Calculated properties

r²SCAN+rVV10 gives FeSr₄SbO₈ (Cmmm) (remark: not the ground state) a largest atomic spin magnetic moment of 4.032 Bohr magnetons.